Calculated properties

- rhombohedral Sb2TeI in R-3m, gap: own, wavelength: 193, period: 100, width: 30, height: 150: r²SCAN+rVV10, with independent particles film's refractive index n at 193 nm 0.93, film's extinction coefficient k at 193 nm 1.48
- hexagonal Pb5V3O12 in P63/m, gap: own, wavelength: 193, period: 100, width: 30, height: 150: r²SCAN, with independent particles film's refractive index n at 193 nm 2.62, film's extinction coefficient k at 193 nm 1.52
- wurtzite-derived ZnSiN2, gap: G0W0, wavelength: 193, period: 100, width: 30, height: 150: r²SCAN with the gap of G₀W₀@r²SCAN, with independent particles film's refractive index n at 193 nm 2.63, film's extinction coefficient k at 193 nm 0.16
- triclinic Ni3Fe2(SeO3)6·2H2O in P-1, gap: own, wavelength: 193, period: 100, width: 30, height: 150: r²SCAN+U, with independent particles film's refractive index n at 193 nm 2.08, film's extinction coefficient k at 193 nm 1.00
- Cs2VCl6 in Fm-3m, gap: own, wavelength: 193, period: 100, width: 30, height: 150: r²SCAN, with independent particles film's refractive index n at 193 nm 1.36, film's extinction coefficient k at 193 nm 0.67
- orthorhombic YRh3As2 in Pmmn, gap: HSE06, wavelength: 193, period: 100, width: 30, height: 150: r²SCAN, with independent particles film's refractive index n at 193 nm 1.84, film's extinction coefficient k at 193 nm 1.72
- triclinic USe2Br2 in P-1, gap: own, wavelength: 193, period: 100, width: 30, height: 150: r²SCAN+rVV10, with independent particles film's refractive index n at 193 nm 2.00, film's extinction coefficient k at 193 nm 1.36
- orthorhombic MnV2O5 in Cmcm, gap: HSE06, wavelength: 193, period: 100, width: 30, height: 200: r²SCAN+U with the gap of HSE06, with independent particles film's refractive index n at 193 nm 2.24, film's extinction coefficient k at 193 nm 1.02